Simulation summary

We ran DFT (r2SCAN) on Sr$_2$AuZn$_4$Ga$_3$ (P$\bar{4}$m2) and found that its CIE 1976 lightness is 84, its a* is -5, its CIELAB yellow-blue coordinate b* is 8 and its chroma (C*$_{ab}$) is 9. When Ca$_2$VO$_3$ (P$\bar{3}$m1) is calculated with r2SCAN+U shifted to the HSE06 gap, the refractive index extrapolated to infinite wavelength is 2.03, the electronic dielectric constant is 4.10, the n(589 nm) is 2.09, the static electronic birefringence is 0.062, the birefringence (λ = 589 nm) is 0.081 and the constringence is 20. When Ba$_8$PdAg$_2$Au (P2/m) is calculated with DFT (r2SCAN), the density of states at the Fermi level is 0.86 per eV per atom. When ordered NbNiGe$_{0.5}$Si$_{0.5}$ (Pmc2$_1$) is calculated with DFT (r2SCAN), the number of electrons in occupied 4p states per Ge atom is 3.1, the band center ε_4p − E$_F$ of occupied Ge states is -4.02 eV, the number of electrons in occupied 3p states per Si atom is 3.0 and the band center ε_3p − E$_F$ of occupied Si states is -4.05 eV. We ran r2SCAN+U+rVV10 on Cs3HgMn2Br9 (R3m) and found that its closest Mn–Br contact distance is 2.66 angstrom, its closest Hg–Br contact distance is 2.77 angstrom and its closest Cs–Br contact distance is 3.82 angstrom. When CaPd$_9$Sn$_2$ (P4/mmm) is calculated with DFT (r2SCAN), the plasma frequency is 2.86 eV, the rms band velocity at the Fermi level is 3.20 ×10⁵ m/s, the ρλ is 22.3 ×10⁻¹⁶ Ω m², the minimum unscreened plasma frequency is 2.61 eV, the maximum Drude plasma frequency is 2.98 eV and the product of resistivity and electron mean free path along the most favourable axis is 21.8 ×10⁻¹⁶ Ω m². When Mn$_2$FeAl (Imm2) is calculated with DFT (r2SCAN), the C11 is 125 GPa, the C12 is 82.7 GPa, the C13 is 83.9 GPa, the C22 is 215 GPa, the C23 is 43.0 GPa and the C33 is 193 GPa. When TiRu$_3$Ga$_2$ (P4/mmm) is calculated with DFT (r2SCAN), the average Bader volume per Ti atom is 8.8 Å^3, the average Bader volume per Ru atom is 17.2 Å^3 and the average Bader volume per Ga atom is 11.2 Å^3.